DFT results

When the elementary step CH₂NH₂* + * → CH₂NH* + H* on NiSi₂(111) with Si termination is calculated with r²SCAN+rVV10//rev-vdW-DF2 (remark: the same calculation in rev-vdW-DF2 missed its lab check), the activation barrier from the adsorbed reactant is 1.10 eV.
We ran RPBE//rev-vdW-DF2 on the elementary step Ta(NH)Cl₃* → TaNCl₃* + H* on the N-terminated (101̄1) surface of ε-phase TaN and found that its activation barrier from the adsorbed reactant is 1.12 eV.
We ran optB88-vdW//rev-vdW-DF2 on the elementary step Al(CH₃)ClF* + * → Al(CH₃)F* + Cl* on Al₃Ti(110) with Al termination (remark: the same calculation in rev-vdW-DF2 missed its lab check; the top lies below the separated reactants or products) and found that its activation barrier from the adsorbed reactant is 0.24 eV and its energy of the transition state relative to the gas-phase reactant is -1.57 eV.
We ran rev-vdW-DF2 on the reaction CH2CHCH* → CHCHCH* + H* on Co(0001) (remark: this method missed its lab check) and found that its activation barrier from the adsorbed reactant is 0.41 eV.
When the reaction Al(CH3CH(CH2)CH3)2(EtCp)* → Al(CH3CH(CH2)CH3)(EtCp)* + CH3CH(CH2)CH3* on Al/Ni-terminated NiAl(110) is calculated with RPBE//rev-vdW-DF2 (remark: the reactant is unbound in this method, so this means little), the activation barrier from the adsorbed reactant is 0.24 eV.
When HCOOH(ads) → HCO(ads) + OH(ads) on Cu(111) is calculated with r²SCAN+rVV10//rev-vdW-DF2 (remark: the same calculation in rev-vdW-DF2 missed its lab check), the activation barrier from the adsorbed reactant is 1.14 eV and the energy of the transition state relative to the gas-phase reactant is 0.52 eV.
We ran r²SCAN+rVV10//rev-vdW-DF2 on CF₂(ads) → CF(ads) + F(ads) on the Rh(211) surface (remark: the same calculation in rev-vdW-DF2 missed its lab check; the slab's lower magnetic state isn't used) and found that its activation barrier from the adsorbed reactant is 0.53 eV.
When the reaction Ir(EtCp)(cod)* → Ir(cod)* + (EtCp)* on Si-terminated IrSi(011) (axes b < a < c) (cod: 1,5-cyclooctadiene) is calculated with rev-vdW-DF2 (remark: this method missed its lab check; the barrier may be far too high, as the path may not begin at the reactant's lowest pose; DFT didn't follow the whole path), the activation barrier from the adsorbed reactant is 1.09 eV and the energy of the transition state relative to the gas-phase reactant is -0.29 eV.
When the elementary step CHNH₂* + * → CNH₂* + H* on TaSi₂(101̄2) with Si termination is calculated with r²SCAN+rVV10//rev-vdW-DF2 (remark: the same calculation in rev-vdW-DF2 missed its lab check; the surface itself rearranges), the activation barrier from the adsorbed reactant is 0.96 eV.
We ran optB88-vdW//rev-vdW-DF2 on the transfer of one hydrogen atom from CoH(PF₃)₄* to the surface, leaving Co(PF₃)₄*, on CoAl(110) (Al/Co-terminated, 1.9 preadsorbed PF₃/nm²) (slab area 1.6 × 10⁻¹⁴ cm² per cell) (remark: the same calculation in rev-vdW-DF2 missed its lab check on clean surfaces' barriers; the program warned about an electronic state) and found that its activation barrier from the adsorbed reactant is 0.40 eV, its energy of the transition state relative to the gas-phase reactant is -0.55 eV and its energy of the transition state less that on the clean surface, both relative to the gas is -0.11 eV.
We ran rev-vdW-DF2 on the surface reaction cyclo[CCHCH(O)CHCH](ads) → cyclo[CCCH(O)CHCH](ads) + H(ads) on Ru(101̄1) (remark: this method missed its lab check) and found that its activation barrier from the adsorbed reactant is 0.90 eV.
We ran rev-vdW-DF2 on CHNH* → HCN* + H* on Ni/Si-terminated NiSi(111) (remark: this method missed its lab check) and found that its activation barrier from the adsorbed reactant is 1.44 eV.
We ran RPBE//rev-vdW-DF2 on the ligand detachment step Al(N(CH₃)₃)(a) → Al(a) + N(CH₃)₃(a) on the Mo(110) slab and found that its activation barrier from the adsorbed reactant is 1.05 eV.
We ran rev-vdW-DF2 on the reaction RuH₂(PF₃)₄* → RuH(PF₃)₄* + H* on Ru/Si-terminated CsCl-type RuSi(110) (remark: this method missed its lab check) and found that its activation barrier from the adsorbed reactant is 0.25 eV and its energy of the transition state relative to the gas-phase reactant is -0.59 eV.
We ran RPBE//rev-vdW-DF2 on SiI₂CH₂CHCH₂* → CH₂CHCH₂* + SiI₂* on Ni-terminated δ-Ni₂Si(100) (lattice parameters b < a < c) and found that its activation barrier from the adsorbed reactant is 0.86 eV.
We ran optB88-vdW//rev-vdW-DF2 on the reaction Ir(CH2CHCCH2)* → Ir* + CH2CHCCH2* on Ir(211) (remark: the same calculation in rev-vdW-DF2 missed its lab check; the saddle is mainly another motion than the bond's breaking) and found that its activation barrier from the adsorbed reactant is 0.91 eV.